DFT results

Within HSE06, monoclinic NaLiAg2I4 (sodium lithium silver iodide) [P2/m, monoclinic] is found to have a calculated least direct gap of 1.93 eV.
Within HSE06, Cs2AuO2Br [Cmcm] is found to have a calculated least direct gap of 3.57 eV.
Within HSE06, rhombohedral Ca3Mg3Sb4 (calcium magnesium antimonide) [R3m, rhombohedral] is found to have a calculated least direct gap of 1.43 eV.
Within r²SCAN, tetragonal Li2CeBeO4 (lithium cerium beryllium oxide) [I-42m, tetragonal] is found to have a calculated least direct gap of 1.67 eV.
monoclinic TlPaF6 (thallium protactinium fluoride) [P2/m, monoclinic] was studied in HSE06, where its calculated least direct gap equals 4.48 eV.
tetragonal NaGaSe2 (sodium gallium selenide) [I-42d, tetragonal] was studied in HSE06, where its calculated least direct gap equals 2.81 eV.
β-KTe [P63/mmc] was studied in r2SCAN+rVV10, where its calculated least direct gap equals 0.94 eV.
orthorhombic CsAgTe (cesium silver telluride) [Cmcm, orthorhombic] was studied in HSE06, where its calculated least direct gap equals 2.83 eV.
monoclinic Li14 O13 Si3 [C2/c, monoclinic] was studied in HSE06, where its calculated least direct gap equals 6.57 eV.
Within r²SCAN, monoclinic Pb2CdUO6 (lead cadmium uranium oxide) [P21/c, monoclinic] is found to have a calculated least direct gap of 1.91 eV.
Within HSE06, CaAu2O4 [I41/a] is found to have a calculated least direct gap of 3.36 eV.
Within HSE06, ZnThSnBr8 [I-4] is found to have a calculated least direct gap of 4.05 eV.
cubic C3 Mg1 N6 Na4 [Im-3m, cubic] was studied in HSE06, where its calculated least direct gap equals 5.01 eV.
monoclinic As2 K1 O8 Sb1 [C2/m, monoclinic] was studied in HSE06, where its calculated least direct gap equals 4.24 eV and its calculated band gap with spin-orbit coupling equals 4.08 eV.
rhombohedral InNbF6 (indium niobium fluoride) [R-3, rhombohedral] was studied in HSE06, where its calculated least direct gap equals 3.89 eV.
orthorhombic F3 Mn1 O1 V1 [Amm2, orthorhombic] was studied in r2SCAN+rVV10, where its calculated least direct gap equals 1.03 eV.